{"compound": "Cs₃Ag₃Bi₂", "space_group": "P6̄m2, No. 187", "method": "LAK", "remark": "doubtful: it includes the strain energy of another functional's geometry", "energy of formation [eV/atom]": 0.06}